Computed values

At the GGA-PBE level, an atomically thin sheet of TiPt₂TeSSe₄ shows an energy of mixing from TiPt2S2Se4 and TiPt2Te2Se4 as such sheets of 36.10 meV/atom.